Formula; Symmetry; Method; Result
tetragonal Ir6MgRu; P4/mmm; DFT (r2SCAN); "mean Bader atomic volume of magnesium 4.6 Å3; mean Bader atomic volume of ruthenium 12.2 Å3; mean Bader atomic volume of iridium 16.2 Å3"
orthorhombic B2MoNiW; Imm2; DFT (r2SCAN); enthalpy of formation -0.48 eV/atom